First-principles data

- LaSbO2Se [I4mm]: DFT-r2SCAN ρ 6.62 g/cm3, energy above the convex hull of competing phases 109 meV per atom, crystal binding energy relative to isolated atoms 5.13 eV atom⁻¹
- CsAgPb3 [I-4m2]: DFT (LDA) ρ 8.95 g/cm3, DOS at the Fermi level 0.65 per eV per atom